Simulation summary

Formula; Space group; System; Functional; Remark; Result
tetragonal Ag₂SeF₆; P4₂/mnm; -; HSE06 hybrid DFT; -; "computed minimum direct energy gap 4.52 eV; computed SOC-corrected band gap 4.08 eV"
hexagonal ThFe₅(303̄1) slab; P6/mmm; -; r2SCAN meta-GGA; -; electron work function 3.6 eV
orthorhombic cesium fluoroborate; Pnma; -; r²SCAN+rVV10; -; magnetic moment 0.0 μ_B/atom
tetragonal MnBe₂Si; I4̄m2; -; r2SCAN meta-GGA; -; "ρ 4.30 g/cc; energy above the lowest-energy combination of other phases -44 meV/atom; energy of cohesion 4.12 eV/atom; density of states at the Fermi level 0.16 per eV per atom"
NaSr2Ta3O9; P-3m1; -; r2SCAN meta-GGA; -; magnetic moment 0.0 μ_B/atom
orthorhombic Zr₅BN₄; Cmcm; -; r2SCAN meta-GGA; -; ΔE_f -1.7 eV/atom
NiSbS3; C2/m; -; r²SCAN+rVV10; -; "ρ 4.60 g/cc; energy above the lowest-energy combination of other phases 239 meV/atom; energy of cohesion 3.55 eV/atom"
W2C; Pbcn; interstitial C; r2SCAN meta-GGA; -; "C binding energy (one added atom) -1.72 eV; partial atomic volume of a single added C atom 4.8 Å3; Δμ_tot of the cell upon incorporation of a single C atom 0.00 μB"
monoclinic titanium tritelluride; P2₁/m; -; r²SCAN+rVV10; -; "energy barrier for interlayer sliding 2.19 meV/Å^2; interlayer sliding barrier (at the harder gap if there are two) 2.19 meV/Å^2"
triclinic CuSnF₆; P1̄; -; r²SCAN+rVV10; -; computed bandgap 1.1 eV
orthorhombic UCrC₂; Pnma; -; r2SCAN meta-GGA; -; magnetic moment 0.0 μ_B/atom
tetragonal La₂Ni₄ZnSb₃; P4̄m2; -; r2SCAN meta-GGA; -; volume per atom 19 A^3/atom
orthorhombic NaCd₃O₄; Cmmm; -; r2SCAN meta-GGA; -; volume per atom 13 A^3/atom
Hf6Co7Al16; Fm-3m; -; r2SCAN meta-GGA; -; "shear modulus 101 GPa; modulus of elasticity in tension 245 GPa"
monoclinic InV₃O₉(101) slab; C2/c; -; r2SCAN meta-GGA; on (101), next to O; r2SCAN dissociative adsorption energy of H₂ (adjacent fragments) -0.75 eV
monoclinic K₃SiTe₃; C2/m; -; r²SCAN+rVV10; -; "elongation ratio of the Wulff shape 1.13; flatness of the equilibrium crystal habit 1.04; largest {hkl} Wulff area fraction 35 %; average surface energy of the equilibrium crystal shape 0.33 J/m^2; energy of formation for a particle 5 nanometres in size -0.876 eV/atom; Wulff shape sphericity Ψ 0.923"
tetragonal CaNi₃₁; I4/mmm; -; r²SCAN, harmonic; -; "lowest Γ-point optical phonon frequency (r2SCAN, negative if imaginary) 115 cm-1; r2SCAN maximum zone-center phonon frequency without the nonanalytic correction 329 cm-1; minimum r2SCAN phonon frequency at cell-doubling zone-boundary points (negative if imaginary) 74 cm-1; max. imag. phonon freq. (r2SCAN, listed as negative, 0 if none) 0 cm-1; maximum phonon frequency (r2SCAN) 329 cm-1; mean vibrational frequency from the r²SCAN functional 201 cm-1"
NiZnAl4; I41/amd; (110) surface, no spin; r2SCAN meta-GGA; -; electron work function 4.5 eV
cubic Sc₁₂Ni₆Ge; Im3̄; -; r2SCAN meta-GGA; -; {100} Wulff area fraction 11.8 %
Nd2Hg7; P-3m1; (0001) surface; RPBE; relaxed again to a volume 9% larger than its try's; DFT-RPBE CO adsorption energy -0.59 eV
ScAg2Al; Fm-3m; -; r2SCAN meta-GGA; -; "shear modulus 33 GPa; modulus of elasticity in tension 90 GPa"
cubic LiRh₂Sb; Fm3̄m; -; r2SCAN meta-GGA; -; K_0 166 GPa
triclinic Au₈Sn₃; P1̄; -; r2SCAN meta-GGA; -; computed bandgap 0.0 eV
K2BaTa2O7; I4/mmm; -; the study of doping limits (r²SCAN, against HSE06's band edges); -; E_pin(p-type) − E_VBM 1.34 eV